First-principles data

NaCrRhO$_4$ [Imma] by PBE+U → formation energy from the elements -1.80 eV/atom
Ga$_3$AlAs$_4$ [P3m1], at 1 gigapascals by LDA → average volume per atom 21.9 Å3/atom
SbGaSe$_2$Te [R3m] by PBE+D3(BJ) → average volume per atom 25.6 Å3/atom
Ga$_5$AlN$_6$ [P3m1], under biaxial strain of -1.5% in the (0001) plane by PBEsol → computed E$_g$ 2.16 eV